With PET-OMat-S (machine-learned potential), we obtain for Ta2NbW3 (Pm) a ΔE_mix vs. Amm2 NbW and Amm2 TaW of -8.720 meV per atom.